Computed values

| Crystal | Symmetry | Theory | Shear modulus [GPa] | Young's modulus [GPa] |
|---|---|---|---|---|
| Cr₃BO₆ | #62 | r2SCAN+U | 123 | 311 |
| WBi₃Sr₃NaO₁₂ | #1 | r2SCAN meta-GGA | 41 | 106 |
| CoCuO₂ | #131 | r2SCAN+U | 28 | 78 |
| W₂PbO₆ | #225 | r2SCAN meta-GGA | 106 | 278 |
| As2TeS2 | C2 | r2SCAN+rVV10 | 12 | 31 |
| InPtZrLi | #216 | r2SCAN meta-GGA | 70 | 177 |
| Y4Ga2O9 | P21/c | r2SCAN meta-GGA | 63 | 163 |
| Sn₂Ir | #225 | r2SCAN+rVV10 | 37 | 101 |